| crystal | space group | case | theory | remark | result |
|---|---|---|---|---|---|
| β-Ga<sub>2</sub>O<sub>3</sub> | - | Te<sub>O</sub>, 3-fold Ga-coordinated O site, mean distance 1.91 Å, total magnetic moment 1 μB for q = +5 and 0 μB for q = +4 | HISS | it has rearranged away from the named sites; one charge is never the lowest (negative U); the same atoms are lower as another defect; an unsure charge correction; such values missed their lab check | vertical emission energy if radiative (electron capture at charge +5) 2.37 eV; vertical photoionization energy (electron release from charge +4) 5.37 eV |
| monoclinic HfO<sub>2</sub> | - | V<sub>O</sub>-Nb<sub>Hf</sub> complex, 4-fold Hf-coordinated O site, mean distance 2.20 Å, total magnetic moment 1 μB for q = -2 and 2 μB for q = -3, metastable configuration for q = -3 | DD-r²SCAN | the host also self-traps holes; such values missed their lab check | vertical emission energy if radiative (hole capture at charge -3) 5.40 eV |
| 4H-SiC | P63mc | Tc on Si's site, on the hexagonal site of Si, net spin 1 μB at charge 0 and 0 μB at charge -1 | r2SCAN | such energies were too low in their lab check | vertical emission energy if radiative (electron capture at charge 0) 0.36 eV; vertical photoionization energy (electron release from charge -1) 0.79 eV; vertical emission energy if radiative (hole capture at charge -1) 1.82 eV; vertical photoionization energy (hole release from charge 0) 2.25 eV |
| wurtzite GaN | P6<sub>3</sub>mc, no. 186 | V<sub>Ga</sub>-Sn<sub>Ga</sub> complex, spin-polarized, total moment 3 μB at charge state +1 and 2 μB at charge state 0 | r2SCAN | the spin is unsure; such energies were too low in their lab check | vertical emission energy if radiative (electron capture at charge +1) 1.60 eV; vertical photoionization energy (hole release from charge +1) 0.77 eV |
| ZnGaInO<sub>4</sub> | P2/m, no. 10 | V<sub>O</sub>-Ga<sub>Zn</sub> complex, ordered-cation cell, O site, neighbours 2 Ga + 2 Zn, d<sub>avg</sub> = 1.99 Å, M = 1 μB (q = +2), M = 0 μB (q = +1), metastable at q = +2 | r2SCAN | one charge is never the lowest (negative U); the pair isn't bound at some charges; such energies were too low in their lab check | vertical emission energy if radiative (electron capture at charge +2) 0.10 eV; vertical photoionization energy (hole release from charge +2) 1.69 eV |
| beta-Si<sub>3</sub>N<sub>4</sub> | - | As<sub>Si</sub>, total magnetic moment 1 μB for q = 0 and 0 μB for q = -1, metastable configuration at q = 0 | r2SCAN | it has rearranged away from the named sites; one charge is never the lowest (negative U); such energies were too low in their lab check | vertical emission energy if radiative (electron capture at charge 0) 2.93 eV; vertical photoionization energy (electron release from charge -1) 4.58 eV; vertical emission energy if radiative (hole capture at charge -1) 0.41 eV; vertical photoionization energy (hole release from charge 0) 2.06 eV |
| diamond cubic Si | - | S<sub>Si</sub>, spin-polarized, total moment 1 μB at charge state +1 and 0 μB at charge state 0 | HISS | such values missed their lab check | vertical emission energy if radiative (electron capture at charge +1) 0.20 eV; vertical photoionization energy (electron release from charge 0) 0.24 eV; vertical emission energy if radiative (hole capture at charge 0) 1.17 eV; vertical photoionization energy (hole release from charge +1) 1.21 eV |
| α-quartz SiO<sub>2</sub> | P3<sub>2</sub>21, no. 154 | H<sub>i</sub>-F<sub>i</sub> complex, spin-polarized, total moment 1 μB at charge state -1 and 0 μB at charge state -2 | HSE06 | one charge is never the lowest (negative U); the pair isn't bound at some charges; such energies were too low in their lab check | vertical emission energy if radiative (electron capture at charge -1) 0.07 eV; vertical photoionization energy (electron release from charge -2) 4.52 eV; vertical emission energy if radiative (hole capture at charge -2) 3.30 eV; vertical photoionization energy (hole release from charge -1) 7.75 eV |
| zinc-blende GaAs | F-43m | vacancy of Ga, net spin 1 μB at charge -2 and 0 μB at charge -3 | HSE06 | such energies were too low in their lab check | vertical emission energy if radiative (electron capture at charge -2) 0.38 eV; vertical photoionization energy (hole release from charge -2) 0.97 eV |
| zinc-blende ZnSe | F-43m | Ni on Zn's site, net spin 2 μB at charge 0 and 1 μB at charge -1 | DD-r²SCAN | such values missed their lab check | vertical emission energy if radiative (electron capture at charge 0) 0.43 eV; vertical photoionization energy (electron release from charge -1) 0.85 eV; vertical emission energy if radiative (hole capture at charge -1) 1.96 eV; vertical photoionization energy (hole release from charge 0) 2.38 eV |
| 2H-AlN | - | V<sub>Al</sub>-Y<sub>Al</sub> complex, total magnetic moment 2 μB for q = -1 and 1 μB for q = -2, metastable configuration at q = -2 | HISS | such values missed their lab check | vertical emission energy if radiative (electron capture at charge -1) 2.79 eV; vertical photoionization energy (electron release from charge -2) 4.62 eV; vertical emission energy if radiative (hole capture at charge -2) 1.99 eV; vertical photoionization energy (hole release from charge -1) 3.83 eV |
| ZrHfO<sub>4</sub> | Pc, no. 7 | Ga<sub>Hf</sub>, spin-polarized, total moment 1 μB at charge state 0 and 0 μB at charge state -1 | r2SCAN | the same atoms are lower as another defect; such energies were too low in their lab check | vertical emission energy if radiative (electron capture at charge 0) 3.12 eV |
| zinc-blende GaP | - | Au<sub>Ga</sub>, spin-polarized, total moment 3 μB at charge state +1 and 2 μB at charge state 0 | HISS | the spin is unsure; such values missed their lab check | vertical emission energy if radiative (electron capture at charge +1) 2.20 eV; vertical photoionization energy (hole release from charge +1) 0.34 eV |
| alpha-Al<sub>2</sub>O<sub>3</sub> | R-3c, no. 167 | Se<sub>O</sub>, spin-polarized, total moment 0 μB at charge state +6 and 1 μB at charge state +5 | HISS | it has rearranged away from the named sites; an unsure charge correction; such values missed their lab check | vertical emission energy if radiative (electron capture at charge +6) 5.71 eV; vertical photoionization energy (hole release from charge +6) 3.74 eV |
| sinoite (Si<sub>2</sub>N<sub>2</sub>O) | - | V<sub>Si</sub>, total magnetic moment 1 μB for q = -1 and 0 μB for q = -2, metastable configuration at q = -1 | HSE06 | one charge is never the lowest (negative U); such energies were too low in their lab check | vertical emission energy if radiative (electron capture at charge -1) 3.25 eV; vertical photoionization energy (electron release from charge -2) 5.30 eV; vertical emission energy if radiative (hole capture at charge -2) 1.30 eV; vertical photoionization energy (hole release from charge -1) 3.35 eV |